| formula | case | theory | remark | result |
|---|---|---|---|---|
| Ni(CH2CHCH2)2* on Ni/Si-terminated NiSi(111) precovered with 2.6 H*/nm² | 1.16 nm² surface supercell | rev-vdW-DF2 | the layer rearranges into a higher form than its reference, and a lower one may exist | net Bader charge of the adsorbate -1.34 e; work function change upon adsorption, ΔΦ -0.74 eV; highest-frequency harmonic mode of the adsorbate 3125 cm-1 |
| iridium adatom on iridium(100) | - | rev-vdW-DF2 | - | net Bader charge of the adsorbate -0.08 e; work function shift on adsorption at 1 adsorbate per 1.19 nm² -0.30 eV; highest-frequency harmonic mode of the adsorbate 151 cm-1 |
| N2 adsorbed on bare hexagonal La2O3(0001) | coverage 0.83 per nm², intact | r2SCAN+rVV10 | - | net Bader charge of the adsorbate -0.01 e; adsorption-induced change in vacuum level, ΔE_vac -0.06 eV |
| CHC(C)NH2 adsorbed on Co/Si-terminated CoSi2(110) | - | rev-vdW-DF2 | - | net Bader charge of the adsorbate -1.94 e; work function shift on adsorption at 1 adsorbate per 1.21 nm² -0.62 eV; highest-frequency harmonic mode of the adsorbate 3573 cm-1 |
| Ru(MeCp)2 adsorbed on Ru(0001) precovered with 7.5 NH per nm² | 1.59 nm² surface supercell | rev-vdW-DF2 | the layer has a lower arrangement that the search missed | net Bader charge of the adsorbate -0.06 e; work function change upon adsorption, ΔΦ 0.07 eV; highest-frequency harmonic mode of the adsorbate 3138 cm-1 |
| SiMe4 adsorbed on bare rutile SnO2(110) | undissociated, 0.78 molecules/nm² | r2SCAN+rVV10 | - | net Bader charge of the adsorbate 0.15 e; adsorption-induced change in vacuum level, ΔE_vac -0.91 eV |
| acetic acid adsorbed on GaN(0001), with three F for every four top Ga atoms | undissociated, 0.95 molecules/nm² | r2SCAN+rVV10 | the slab has an unscreened polarization field; a bond of the surface opens | net Bader charge of the adsorbate 0.14 e; adsorption-induced change in vacuum level, ΔE_vac -0.56 eV |
| SiHCl3 adsorbed on hydroxylated bixbyite In2O3(111) with 3.4 × 10¹⁴ bridging OH per cm² | undissociated, 0.56 molecules/nm² | r2SCAN+rVV10 | - | net Bader charge of the adsorbate 0.04 e; adsorption-induced change in vacuum level, ΔE_vac 0.86 eV |
| atomic H adsorbed on Al/Cu-terminated θ-CuAl2(101) | - | rev-vdW-DF2 | - | net Bader charge of the adsorbate -0.59 e; work function shift on adsorption at 1 adsorbate per 1.41 nm² -0.01 eV; highest-frequency harmonic mode of the adsorbate 1281 cm-1 |
| Ru(EtCp)2 adsorbed on hydroxylated wurtzite ZnO(0001), with 5.6 bridging OH per nm² | undissociated, 0.92 molecules/nm² | r2SCAN+rVV10 | the slab has an unscreened polarization field | net Bader charge of the adsorbate -0.03 e; adsorption-induced change in vacuum level, ΔE_vac -0.01 eV |
| I* on Si-terminated IrSi(011), axes b < a < c, pre-covered by 4.4 PF3*/nm² | 1.57 nm² surface supercell | rev-vdW-DF2 | - | net Bader charge of the adsorbate -0.32 e; work function change upon adsorption, ΔΦ 0.02 eV; highest-frequency harmonic mode of the adsorbate 127 cm-1 |
| Ti(CH3)2Cp2 adsorbed on Si-terminated C54-TiSi2(111) precovered with 5.5 I per nm² | 1.82 nm² surface supercell | rev-vdW-DF2 | the surface itself rearranges | net Bader charge of the adsorbate -0.05 e; work function change upon adsorption, ΔΦ 0.13 eV; highest-frequency harmonic mode of the adsorbate 3161 cm-1 |